Task: estimate the RPBE//rev-vdW-DF2 result for dissociation of cyclic CH(SiH$_2$)CHCHCHCH* into (Cp)* + SiH$_2$* on Si-terminated CoSi$_2$(111).
Answer: activation barrier relative to the adsorbed reactant 0.34 eV

Task: estimate the ωB97X-D3(BJ) result for gaseous IrMe(CO)3 (name: tricarbonyl(methyl)iridium).
Answer: ZPE correction 1.676 eV

Q: What does DD-r²SCAN give for Zr on Si's site in β-Si3N4 in P63/m (in its lowest form at each charge) (remark: the supercell may bias an open shell's anisotropy; not checked against measurements)?
A: The dΔE_f/dε for (001) in-plane biaxial strain (positive in tension), q = -1, ε$_F$ = 0 at the VBM is -292 meV/%, the rate of change of the formation energy with uniaxial-stress tensile strain along [100], q = -1, Fermi energy at the valence band edge, lowest value over orientations is -172 meV/% and the formation energy change per unit tensile strain under [100] uniaxial stress, highest value over orientations, q = -1, E$_F$ at the valence band maximum is -33 meV/%.

Task: estimate the RPBE//rev-vdW-DF2 result for the H-transfer step from adsorbed Mo(CH$_2$CHCH$_2$)$_4$ to the Mo(110) surface, Mo(CH$_2$CHCH$_2$)$_4$* → Mo(CH$_2$CHCH$_2$)$_3$(CH$_2$CHCH)* + H* (remark: this method puts whole depositions too far uphill).
Answer: surface reaction energy ΔE, each adsorbate in its own cell -3.17 eV

Task: estimate the RPBE on r²SCAN geometries result for Ge on Ta's site in amorphous Ta2N (mean over sites) (remark: not checked against measurements; a learned potential made the glass).
Answer: formation energy of the substitutional atom, bulk Ge and Ta references 1.56 eV

Task: estimate the rev-vdW-DF2 result for the band of the Ge-O stretch of OH bonded to Ge (2 modes per cell) at the reacting site before the step O-H* + HfCl4 → O-HfCl3* + HCl on Ge(100)-(2×1), with one OH and one H on each dimer, and every OH on the same side of the row (1.3 nm² cell) (remark: not checked against measurements).
Answer: infrared intensity I$_⊥$ (per cell, field perpendicular to the surface plane) 54 km/mol

Task: estimate the RPBE//r²SCAN+rVV10 result for InP(110) slab, initially bare, with Cl surface coverage of 4.1 atoms per square nanometre (1.47 nm² cell) (remark: a rebuilt layer, which a real surface needn't reach; r2SCAN+rVV10 missed its lab check on level shifts).
Answer: vacuum potential energy step change from the unmodified surface, relative to the deep-slab potential 1.30 eV

Q: What does rev-vdW-DF2 give for the dissociation step *CH$_3$CO → *CH$_3$ + *CO on the (0001) facet of Ru (remark: not checked against measurements)?
A: The surface reaction energy ΔE, each adsorbate in its own cell is -0.68 eV.

Task: estimate the HSE result for o-HfO$_2$:Zr (Pca2₁, 50% of cations) with the dopants filling successive neighbouring cation planes stacked along [010] (stress-free, Hf16Zr16O64 cell) (remark: not checked against measurements).
Answer: arithmetic mean of the Voigt and Reuss bulk moduli 216 GPa and Hill-averaged shear modulus 115 GPa

Q: What does r²SCAN-D4//ωB97X-D3(BJ) give for dissociative electron capture by gaseous OsOF$_3$ to give OsOF$_2$ + F⁻ (remark: not checked against measurements)?
A: The thermochemical reaction threshold ΔE(0 K) is 0.75 eV.

Q: What does r²SCAN+rVV10 give for the reaction Si-O + H2O → Si-OH + H-O of one molecule with one Si-O bond in amorphous Zn2SiO4 (at one 1.6 Å bond picked for a low transition state, with the attacked Si bonded to 4 O, and the leaving O to 1 Si and 1 Zn at an angle of 109° to the bond, with the molecule beside it, before it reacts) (remark: a learned potential made the glass; other bonds change too)?
A: The r(Si_attacked–O_leaving) is 1.60 Å, the Si(attacked)–O(molecule) distance is 3.40 Å, the interatomic distance between the reacting molecule's O and the migrating H is 1.03 Å and the r(leaving O···transferred H) is 1.43 Å.

Q: What does PBE0-D3(BJ)/SMD//B3LYP-D4 give for the oxidative attack of H$_2$O$_2$ on the Si–Si bond of the SiGe model cluster Si(GeH$_3$)(SiH$_3$)(OH)-SiH$_3$ in aqueous solution (3 further explicit waters, etchant at 1 mol/L, multistep oxidation) (remark: this method missed its lab check; the change with temperature is unreliable)?
A: The log₁₀(k$_{TST}$/s⁻¹) per bond (80 °C, [etchant] = 1 M) is -2.3.